Calculated properties

MgLi2Si [R-3m] was studied in r2SCAN, where its mass per unit volume equals 1.71 g/cc, its cohesive energy equals 2.64 eV atom⁻¹ and its DOS at the Fermi level equals 0.057 per eV per atom.

ReW2Hf3Ge3 [Amm2] was studied in phonons alone in r2SCAN, at 300 K, where its mean free path of conduction electrons at 300 K with the r2SCAN meta-GGA equals 1.4 nm.

Nd3AlN [Pm-3m] was studied in PBEsol, where its mean linear thermal expansion coefficient at 300 K (full QHA, PBEsol) equals 7.3 ×10⁻⁶ K⁻¹ and its degree of compensation of positive thermal expansion by NTE modes at T = 300 K, calculated with PBEsol equals 3 %.

Within r2SCAN+rVV10, GaSrLiH6 [F-43m] is found to have a volume of 11.0 Å3/atom.